| Crystal | Symmetry | System | expt. | Method | Remark | IP [eV] |
|---|---|---|---|---|---|---|
| ordered PbS0.6Se0.4 | C2/m | (100)-oriented surface, d_slab = 12.2 Å | - | r2SCAN | - | 5.10 |
| MnCr2O8 | P-3 | nanosheet, 1L | - | HSE06 | - | 9.93 |
| Na4CdAs2 | R-3m | (11-20)-oriented surface, d_slab = 10.2 Å | - | HSE06 | - | 3.94 |
| SrGeTeO6 | P312 | (11-20)-oriented surface, d_slab = 5.1 Å | - | LDA | - | 6.20 |
| ordered Cs0.5Rb0.5InO | Cm | (010)-oriented surface, d_slab = 7.1 Å | - | TASK | doubtful: the cells may differ in a second way, such as a distortion that only some of them made, so their differences needn't come from the stated change | 3.18 |
| GeP | - | nanosheet | - | PBEsol | - | 5.83 |
| BaSeS | Cmcm | nanosheet, thickness of 2 layers | - | HSE06+D3 | - | 5.14 |
| orthorhombic perovskite NdScO3 | - | (001)-oriented surface, d_slab = 11.1 Å | - | PBEsol | - | 3.78 |
| La2WN4 | Fddd | (010)-oriented surface, d_slab = 8.0 Å | - | HSE06 | - | 4.81 |
| Ga2AlAsSe3 | Cm | (010)-oriented surface, d_slab = 9.7 Å | - | HSE06 | doubtful: the cell's symmetry or starting geometry may have kept it from a lower structure | 5.81 |
| BaSrCdAs2 | Cmc21 | (100)-oriented surface, d_slab = 6.7 Å | - | HSE06 | - | 3.97 |
| Bi2Te3 | R3m | sheet, 2 layers | Bi2Te3 (R-3m): ionisation energy = 5.3 eV (photoemission threshold) | HISS | - | 5.59 |